First-principles data

Q: What does r2SCAN+rVV10 give for amorphous C93H7 at 2.508 g/cm³ (remark: a learned potential made the glass; this method failed its lab check; its conductivities tend to be low)?
A: The 100 K thermal conductivity by the Allen-Feldman (AF) method is 0.441 W/m-K, the 150 K thermal conductivity by the Allen-Feldman (AF) method is 0.822 W/m-K, the 200 K thermal conductivity by the Allen-Feldman (AF) method is 1.20 W/m-K, the 250 K thermal conductivity by the Allen-Feldman (AF) method is 1.55 W/m-K, the 400 K thermal conductivity by the Allen-Feldman (AF) method is 2.28 W/m-K and the 500 K thermal conductivity by the Allen-Feldman (AF) method is 2.57 W/m-K.

Task: estimate the r²SCAN result for Ni–Ta–P glass (54 at.% Ni, 40 at.% Ta and 6 at.% P) (remark: a learned potential made the glass; some cells are partly ordered).
Answer: harmonic vibrational heat capacity per unit mass at 500 K 0.230 kJ/(kg K) and harmonic vibrational heat capacity per unit mass at 600 K 0.231 kJ/(kg K)

Q: What does r2SCAN+rVV10 give for amorphous Ag–Ge–Se–S (5 at.% Ag, 17 at.% Ge, 50 at.% Se and 28 at.% S) (remark: a learned potential made the glass; this method failed its lab check; its conductivities tend to be low)?
A: The 600 K thermal conductivity by the Allen-Feldman (AF) method is 0.146 W/m-K.

Q: What does r2SCAN+rVV10 give for amorphous lanthanum aluminum oxide (La0.88Al0.12O1.5) (remark: a learned potential made the glass)?
A: The harmonic vibrational heat capacity per unit mass at 100 K is 0.179 kJ/(kg K), the harmonic vibrational heat capacity per unit mass at 150 K is 0.250 kJ/(kg K), the harmonic vibrational heat capacity per unit mass at 200 K is 0.297 kJ/(kg K), the harmonic vibrational heat capacity per unit mass at 250 K is 0.328 kJ/(kg K), the harmonic vibrational heat capacity per unit mass at room temperature is 0.350 kJ/(kg K) and the harmonic vibrational heat capacity per unit mass at 400 K is 0.375 kJ/(kg K).

Task: estimate the r2SCAN+rVV10 result for amorphous SiBaOx (Si:Ba = 74:26) (remark: a learned potential made the glass).
Answer: harmonic vibrational heat capacity per unit mass at 500 K 0.659 kJ/(kg K) and harmonic vibrational heat capacity per unit mass at 600 K 0.696 kJ/(kg K)

Task: estimate the r²SCAN result for amorphous In84Si16 oxide (remark: a learned potential made the glass).
Answer: static dielectric constant ε_0 14.569

Task: estimate the HSE06 result for amorphous Si89Ta11 oxide (remark: a learned potential made the glass).
Answer: computed E_g including tail states 5.948 eV

Q: What does HSE06 give for an oxygen vacancy defect in amorphous InGaZnO (atomic ratio In:Ga:Zn:O = 14.3:14.3:14.3:57.1) (mean across sites) (remark: this method failed its lab check; a learned potential made the glass; often metastable)?
A: The (2+/0) transition level above the valence band is 2.85 eV and the (2+/0) transition level below the conduction band is -0.16 eV.

Task: estimate the r2SCAN+rVV10 result for amorphous Si-B-O-N (cation ratio Si:B = 90:10, N/(N+O) = 0.2) (remark: a learned potential made the glass).
Answer: v_L 6.49 km/s and transverse acoustic velocity 3.81 km/s

Q: What does r2SCAN+rVV10 give for amorphous AlSiKOx (Al:Si:K = 39:35:26) (remark: a learned potential made the glass)?
A: The material density is 2.399 g/cm^3, the tensile modulus is 57.891 GPa, the average cation coordination is 4.859, the average bond distance is 2.164 angstrom and the formation energy is -2.976 eV/atom.

Task: estimate the r²SCAN result for amorphous In–Ge–Se (19 at.% In, 13 at.% Ge and 68 at.% Se) (remark: a learned potential made the glass).
Answer: static dielectric constant ε_0 12.799

Q: What does r2SCAN+rVV10 give for amorphous SnGaInZnOx (Sn:Ga:In:Zn = 61:18:12:9) (remark: a learned potential made the glass)?
A: The harmonic vibrational heat capacity per unit mass at 500 K is 0.463 kJ/(kg K) and the harmonic vibrational heat capacity per unit mass at 600 K is 0.478 kJ/(kg K).